Crystal & System & Theory & Remark & Result \\
\hline
hydroxylated monoclinic ZrO2(-111), with 4.5 bridging OH per nm² & etch step HF(g) → F (on 1 Zr) + H (on 1 O) (HF splitting its H-F bond, starting over Zr and O), 1.33 nm² cell & RPBE//r2SCAN+rVV10 & not checked against measurements; other bonds change too & energy of the same dissociation (from the separated reactants to its lowest product found, which may be bonded otherwise than in the equation) -1.00 eV \\
bare monoclinic HfO2(001) & etch step *HfCl + HCl(g) → *HfCl-Cl + H (on 1 O) (HCl splitting its H-Cl bond; once the site has reacted with 1 HCl), 1.06 nm² cell & RPBE//r2SCAN+rVV10 & not checked against measurements; other bonds change too; the surface is metastable, as it has a lower form & energy of the lowest-lying product found for the same dissociation relative to the separated reactants (connectivity may differ from that written) -0.32 eV \\
bare anatase TiO2(101) & etch step *TiF + HF(g) → *TiF-F + H (on 1 O) (HF splitting its H-F bond; once the site has reacted with 1 HF), in-plane supercell area: 1.16 nm2 & HSE06-D3(BJ)//r2SCAN+rVV10 & not checked against measurements; other bonds change too & energy of the lowest-lying product found for the same dissociation relative to the separated reactants (connectivity may differ from that written) 0.10 eV \\